Calculated properties

the reaction CH3C(CH2)CHC(CH3)CH2O* → CH3C(CH)CHC(CH3)CH2O* + H* on Ru(0001) was studied in r2SCAN+rVV10//rev-vdW-DF2 (remark: not checked against measurements), where its reaction energy for separately adsorbed reactants and products equals -0.58 eV.
the reaction SiHF* → SiF* + H* on Mo(110) was studied in rev-vdW-DF2 (remark: not checked against measurements), where its reaction energy for separately adsorbed reactants and products equals -0.44 eV.